DFT results

formula; symmetry; case; functional; remark; result
InGaZnO4 in the amorphous state; -; "O atom (bonded to 1 In, 1 Ga and 1 Zn; 3.11 Å from the defect) at an O vacancy holding one H (charge +1; as H on metal; the missing O was bonded to 1 In and 2 Zn; nearest metals Zn at 2.0 Å, In at 2.1 Å, Zn at 2.3 Å, Ga at 2.8 Å and Ga at 3.0 Å)"; LAK on r²SCAN geometries; "such values missed their lab check; a learned potential made the glass"; ¹⁷O quadrupolar coupling constant C_Q 4.92 MHz
α-Al2O3; R-3c; carbon on the oxygen site (C_O), charge +2, atom: O with 1 C at 1.60 Å and 3 Al at 1.91 to 1.98 Å, 1.6 Å from the defect; HSE06 ΔSCF on r²SCAN geometries; such values missed their lab check; O 1s core-electron binding energy shift (ΔCEBE) relative to the pristine lattice 2.21 eV
[CeF2(H2O)6]+ (solvent: water); -; dodecahedral, doublet; B3LYP-D4/C-PCM with 12 explicit outer waters; -; "d_avg(Ce–F) 2.324 Å; average Ce–O distance to the coordinated water molecules 2.622 Å; number of hydrogen bonds donated to outer-sphere water molecules 10; number of hydrogen bonds accepted from outer-sphere water molecules 5"
α-quartz SiO2(0001) with a geminal silanol surface concentration of 9.7 × 10¹⁴ cm⁻²; -; "Hf atom (in C11H25HfN3; bonded to 3 N and 5 C, and to O of the surface) of reacted HfCp(NMe2)3 (turned into C11H25HfN3 (with H2 from the slab, on O)), 0.70 nm⁻² coverage"; r²SCAN on r²SCAN+rVV10 geometries; other products may be lower; "ground-state Bader charge of Hf 2.38 e; final-state partial charge on Hf from Bader analysis, including the charge of the core hole 2.35 e; gain in QTAIM electron population of the adsorbate due to the core hole (exaggerates the charge transfer) 0.21"
fluorinated (-111) surface of monoclinic HfO2 with 18.3 F atoms per nm²; -; reaction Hf* + 4 F* + SiBr4(g) → Hf vacancy + HfF3Br(g) + SiFBr3(g) at a top Hf atom (originally bonded to already come out onto the surface, 6.3 Å from its site, and has 6 F), with surface reconstruction, 1.31 nm² surface cell; RPBE//r²SCAN+rVV10; "r2SCAN+rVV10 missed its lab check on which materials etch; the surface has many rebuilt forms, and lower ones may exist; the surface is metastable, as it has a lower form"; ΔE_rxn per atom removed (overall reaction) 0.80 eV
C; Fd-3m; carbon self-interstitial (C_i), charge -2, atom: C with 4 C at 1.33 to 1.60 Å, part of the defect; r²SCAN ΔSCF; such values missed their lab check; "C 1s core-electron binding energy shift (ΔCEBE) relative to the pristine lattice -4.03 eV; initial-state component of the carbon 1s XPS chemical shift, referenced to the defect-free host -3.96 eV; final-state term of the C 1s CLS (referenced to the defect-free bulk) -0.07 eV"
4H-SiC; -; interstitial nitrogen (N_i), 4H polytype, charge 0, Cs symmetry, local vibrational mode: the highest of 4, mainly a stretch of C-N; DFT-r2SCAN; -; "vibrational frequency in the harmonic approximation 1331 cm-1; harmonic wavenumber after ¹⁴N → ¹⁵N isotopic substitution at the defect N atom 1311 cm-1; harmonic frequency with ¹³C replacing one ¹²C atom 1.38 Å from the defect's N 1305 cm-1"
amorphous Si3N4 surface with 4.3 NH2 nm⁻² and 4.3 NH nm⁻²; -; "reaction C2F3O2* + H2O → CF3COOH + OH* at a full inhibitor layer of CF3COOH (bound by CF3COOH + NH2* → C2O2F3* + NH3; 3.4 per nm²), 1.16 nm² surface unit cell, gas-phase pressure of 10 Pa"; transition-state theory on ωB97M-V//r²SCAN+rVV10; "r2SCAN+rVV10 missed its lab check on layers' densities and losses; a higher saddle may lie on the way; its edge-sharing tetrahedra may be unusually reactive; one patch of a glass that a learned potential made; the slab has a lower form"; "k_B T² d ln k/dT for the reaction from the adsorbed state at 250 °C 0.75 eV; log10 of the surface reaction rate constant relative to the adsorbed state, k in s⁻¹, T = 250 °C 3.6; log10 of the reverse rate constant in s⁻¹ at 250 °C 2.3; log10 of the fraction of impinging molecules that react at 250 °C -7.0"
gaseous Si(NH2)3(N(CH3)2); -; -; ωB97X-D3(BJ); -; permanent dipole moment 0.53 D
cubic Sc2O3; Ia-3; interstitial hydrogen (H_i), charge +1, C1 symmetry, local vibrational mode: the 2nd highest of 3, a bend or wag of H across its bond to O; RPBE at r²SCAN's lattice; -; vibrational frequency in the harmonic approximation 1095 cm-1
SiGe (F-43m) with Ga on 1.56% of the Si sites (3.7×10²⁰ cm⁻³); -; ordered alloy, periodic array of neutral dopants, at the undoped r2SCAN lattice, no spin-orbit coupling; LAK on r²SCAN geometries; not checked against measurements; "distance of E_F below the VB edge 0.182 eV; Fermi level position below the conduction band minimum 1.243 eV"
non-crystalline In-Zn oxide of metal composition In:Zn = 1:3; -; "Zn atom (bonded to 4 O; 3.64 Å from the defect) at an O vacancy (charge 0; the missing O was bonded to 2 In and 2 Zn; nearest metals In at 1.4 Å, Zn at 2.1 Å, In at 2.7 Å, Zn at 3.2 Å and Zn at 3.3 Å)"; LAK on r²SCAN geometries; "such values missed their lab check; a learned potential made the glass; includes a lasting rearrangement of the glass"; QCC C_Q for Zn-67 -25.1 MHz